Simulation summary

The etch step *Hf + *OH + HCl(g) → *Hf-Cl + H2O(g) (HCl turning OH into H2O) on amorphous HfO2 with 6.7 OH per nm² (1.19 nm² cell) was studied in transition-state theory on ωB97M-V//r2SCAN+rVV10 (remark: not checked against measurements; a barrierless path may exist; a higher saddle may lie on the way; a lower path may exist; one patch of a glass that a learned potential made; the products lie above the transition state; the saddle covers only a later part of the step), where its lg(r/s⁻¹) per free surface site at 250 °C, starting from the gas at a pressure of 1 Torr equals 4.7, its lg(r/s⁻¹) per free surface site at 600 °C, starting from the gas at a pressure of 1 Torr equals 3.4, its log₁₀ k at 25 °C (k in s⁻¹, from the initial state) equals 11.6, its log₁₀ k at 250 °C (k in s⁻¹, from the initial state) equals 11.8 and its log₁₀ k at 600 °C (k in s⁻¹, from the initial state) equals 12.0. Within transition-state theory on r2SCAN+rVV10, the etch step (*O)2Si(OH)2 + H2O(g) → (*O)Si(OH)3 + *OH (H2O breaking the Si-O back bond; once the site has reacted with 1 H2O) on amorphous SiO₂ with a surface concentration of 1.4 free –OH sites/nm² (Si site, reactant r(Si-O) = 1.61, 1.62, 1.63, 1.63 Å, rupture of the 1.63 Å bond, A_cell = 1.45 nm²) (remark: this method missed its lab check on barriers; a higher saddle may lie on the way; one patch of a glass that a learned potential made; one site of one small amorphous model; the surface is metastable, as it has a lower form) is found to have a log10 of the rate of passage through the TS in s⁻¹ per free site from the gas-phase reactant at 1 Torr and 25 °C of -11.7, a log10 of the rate of passage through the TS in s⁻¹ per free site from the gas-phase reactant at 1 Torr and 250 °C of -6.1, a log10 of the rate of passage through the TS in s⁻¹ per free site from the gas-phase reactant at 1 Torr and 600 °C of -3.0, a base-10 logarithm of the first-order rate constant in s⁻¹ for reaction of the adsorbed reactant at 25 °C of -11.2, a base-10 logarithm of the first-order rate constant in s⁻¹ for reaction of the adsorbed reactant at 250 °C of -1.2 and a base-10 logarithm of the first-order rate constant in s⁻¹ for reaction of the adsorbed reactant at 600 °C of 4.1. Within transition-state theory on rev-vdW-DF2//r2SCAN+rVV10, the etch step (*Si)2(*SiH)Si• + CH3Cl(g) → (*Si)2(*SiH)SiCl + CH3(g) (the dangling bond taking Cl from CH3Cl) on Si(100)-2×1 with the dangling bond of every dimer atom saturated by one H (simulation box with 1.18 nm² in-plane area) (remark: r2SCAN+rVV10 missed its lab check on barriers; semilocal DFT tends to lower or remove radicals' barriers) is found to have a log10 of the rate of passage through the TS in s⁻¹ per free site from the gas-phase reactant at 1 Torr and 25 °C of 3.5, a log10 of the rate of passage through the TS in s⁻¹ per free site from the gas-phase reactant at 1 Torr and 250 °C of 3.6, a log10 of the rate of passage through the TS in s⁻¹ per free site from the gas-phase reactant at 1 Torr and 600 °C of 3.9, a base-10 logarithm of the first-order rate constant in s⁻¹ for reaction of the adsorbed reactant at 25 °C of 9.1, a base-10 logarithm of the first-order rate constant in s⁻¹ for reaction of the adsorbed reactant at 250 °C of 10.6 and a base-10 logarithm of the first-order rate constant in s⁻¹ for reaction of the adsorbed reactant at 600 °C of 11.4. Within transition-state theory on rev-vdW-DF2//r2SCAN+rVV10, the etch step (*Ge)SiH(OH)2 + H2O(g) → *GeH + SiH(OH)3(g) (H2O breaking the last Si-Ge back bond) on Ge(111), with one H on each top Ge atom (1.25 nm² cell) (remark: r2SCAN+rVV10 missed its lab check on barriers) is found to have a log10 of the rate of passage through the TS in s⁻¹ per free site from the gas-phase reactant at 1 Torr and 25 °C of -9.6, a log10 of the rate of passage through the TS in s⁻¹ per free site from the gas-phase reactant at 1 Torr and 250 °C of -4.6, a log10 of the rate of passage through the TS in s⁻¹ per free site from the gas-phase reactant at 1 Torr and 600 °C of -1.8, a base-10 logarithm of the first-order rate constant in s⁻¹ for reaction of the adsorbed reactant at 25 °C of -5.1, a base-10 logarithm of the first-order rate constant in s⁻¹ for reaction of the adsorbed reactant at 250 °C of 2.3 and a base-10 logarithm of the first-order rate constant in s⁻¹ for reaction of the adsorbed reactant at 600 °C of 6.2. The reaction O-H* + TiBr4 → O-TiBr3* + HBr (first ligand exchange) on hydroxylated α-Al₂O₃(0001) surface with 15.3 nm⁻² of bridging OH (simulation box cross-sectional area: 1.37 nm2) was studied in transition-state theory on RPBE//r2SCAN+rVV10 (remark: r2SCAN+rVV10 missed its lab check on barriers; this method's largest rise lies between other states), where its lg(r/s⁻¹) per vacant site for reaction from the gas phase at 300 °C and 1 Torr equals -8.7 and its lg(r/s⁻¹) per vacant site for reaction from the gas phase at 400 °C and 1 Torr equals -7.3.